Calculated properties

crystal, space group, method, remark, enthalpy of mixing ΔH_mix from the C2/m end members Ca2Ti2SnO8 and Sr2Ti2SnO8 [meV per atom]
SrCaTi2SnO8, Cm, hybrid DFT (HSE06), doubtful: the cell and its end members may not have kept one structure, 6.019